Simulation summary

With r2SCAN, we obtain for Bi2La2O4SSe (Pm) (remark: doubtful) a hole mass (harmonic mean over directions) of 1.294 m_e.
Calculations on AsBrSe (P3m1) with LDA yield a hole mass (harmonic mean over directions) of 0.662 m_e.
Calculations on MgSSe4TeZn5 (Cm) with r2SCAN+D3(BJ) yield a hole mass (harmonic mean over directions) of 0.480 m_e.
Calculations on SrAlGaGe2O8 (P3) with r2SCAN (remark: doubtful) yield a hole mass (harmonic mean over directions) of 5.795 m_e.
Calculations on AcK2S4Sb (P2/m) with PBEsol (remark: doubtful) yield a hole mass (harmonic mean over directions) of 1.044 m_e.
With optB88-vdW, we obtain for TaTe2H (R3m) (remark: doubtful) a hole mass (harmonic mean over directions) of 0.447 m_e.
Calculations on Na2HfZr3N6 (Cm) with r2SCAN (remark: doubtful) yield a hole mass (harmonic mean over directions) of 0.505 m_e.
With LDA, we obtain for AuO4P (I-4) a hole mass (harmonic mean over directions) of 3.001 m_e.
Calculations on CdGe2I6 (C2/m) with rVV10 yield a hole mass (harmonic mean over directions) of 1.069 m_e, a shear modulus (Hill average) of 9.23 GPa, a Young's modulus (Hill average) of 23.93 GPa and a Poisson's ratio (Hill average) of 0.296.
Calculations on Ba2OP2Sr2 (I4/mmm) with r2SCAN yield a hole mass (harmonic mean over directions) of 0.357 m_e.
With r2SCAN+rVV10, we obtain for WMo2SSe5 (Cm) a hole mass (harmonic mean over directions) of 0.860 m_e.
With r2SCAN, we obtain for BaHfTe3 (R-3c) a hole mass (harmonic mean over directions) of 0.131 m_e.
With PBEsol, we obtain for FrLi3S2 (P-3m1) a hole mass (harmonic mean over directions) of 2.424 m_e, a shear modulus (Hill average) of 4.14 GPa, a Young's modulus (Hill average) of 10.68 GPa, an elastic constant C11 of 16.13 GPa and an elastic constant C12 of 7.98 GPa.
With PBEsol, we obtain for Ag2BiBrCl5Na (P1) (remark: doubtful) a hole mass (harmonic mean over directions) of 1.510 m_e.
With r2SCAN, we obtain for BaCu2F2S2Sr (P4mm) (remark: doubtful) a hole mass (harmonic mean over directions) of 1.044 m_e.
Calculations on InN5Sc3Y (Imm2) with r2SCAN yield a hole mass (harmonic mean over directions) of 0.463 m_e.
Calculations on BiHNa2 (I4mm) with r2SCAN yield a hole mass (harmonic mean over directions) of 0.275 m_e.
With r2SCAN, we obtain for Sr6As3ICl2 (C2/m) a hole mass (harmonic mean over directions) of 0.719 m_e, a highest zone-centre vibration of the computed cell of 181.1 cm⁻¹ and an energy of mixing from Sr2AsCl and Sr2AsI in the R-3m structure of 15.64 meV/atom.
With r2SCAN, we obtain for NaGaSTe (Cc) a hole mass (harmonic mean over directions) of 0.597 m_e, a shear modulus (Hill average) of 12.03 GPa, a Young's modulus (Hill average) of 31.76 GPa, a Poisson's ratio (Hill average) of 0.320 and a longitudinal speed of sound in a polycrystal of 3.464 km/s.
Calculations on MgS2SeZn2 (I-4m2) with mBJ yield a hole mass (harmonic mean over directions) of 0.648 m_e.
Calculations on C4CrHfSi2 (P3m1) with r2SCAN (remark: doubtful: the gap is so narrow that the bands may be inverted) yield a hole mass (harmonic mean over directions) of 0.312 m_e.
With PBEsol, we obtain for Ge2Mg2P3Sb (C2) a hole mass (harmonic mean over directions) of 0.213 m_e, a shear modulus (Hill average) of 25.75 GPa, a Young's modulus (Hill average) of 67.52 GPa, a Poisson's ratio (Hill average) of 0.311 and a longitudinal speed of sound in a polycrystal of 5.142 km/s.
Calculations on K2S4SnSr (I-42m) with PBEsol yield a hole mass (harmonic mean over directions) of 1.492 m_e, an elastic constant C11 of 51.08 GPa, an elastic constant C12 of 2.38 GPa, an elastic constant C13 of 10.38 GPa and an elastic constant C33 of 80.13 GPa.
With LDA, we obtain for CaMgSi (F-43m) a hole mass (harmonic mean over directions) of 1.135 m_e.
Calculations on AlB2AsPSb (Cm) with HISS yield a hole mass (harmonic mean over directions) of 0.276 m_e, a shear modulus (Hill average) of 84.66 GPa, a Young's modulus (Hill average) of 202.8 GPa, a highest zone-centre vibration of the computed cell of 722.5 cm⁻¹, an energy of mixing from AlB2P2Sb and AlB2As2Sb in the P3m1 structure of 1.210 meV/atom and a Poisson's ratio (Hill average) of 0.198.
With LAK, we obtain for Be2Mg3Se5 (R3m) a hole mass (harmonic mean over directions) of 0.686 m_e.
Calculations on AlBaGa3O8Sr (P3) with r2SCAN+D4 (remark: doubtful) yield a hole mass (harmonic mean over directions) of 2.164 m_e.
With r2SCAN, we obtain for BaBeGeO4 (Cm) (remark: doubtful) a hole mass (harmonic mean over directions) of 2.156 m_e.
Calculations on BeKN (Cmce) with mBJ (remark: doubtful) yield a hole mass (harmonic mean over directions) of 2.728 m_e.
With PBEsol, we obtain for CsMg4As3 (P4/mmm) a hole mass (harmonic mean over directions) of 1.040 m_e, a shear modulus (Hill average) of 19.17 GPa, a Young's modulus (Hill average) of 46.98 GPa, an elastic constant C11 of 78.60 GPa and an elastic constant C12 of 14.21 GPa.
With TM, we obtain for BaCa4Te5 (C2/m) a hole mass (harmonic mean over directions) of 0.351 m_e.
Calculations on CaCd2MgSe4 (P2/m) with PBEsol yield a hole mass (harmonic mean over directions) of 0.427 m_e, a shear modulus (Hill average) of 30.33 GPa, a Young's modulus (Hill average) of 78.52 GPa, a Poisson's ratio (Hill average) of 0.294 and a longitudinal speed of sound in a polycrystal of 4.330 km/s.